DFT results

compound; symmetry; system; method; min. optical phonon freq. at Γ (imag. as negative) [cm^-1]
NaZnAs; P4/nmm; (001) in-plane biaxial strain of +1.5%; DFT (PBEsol); 51.96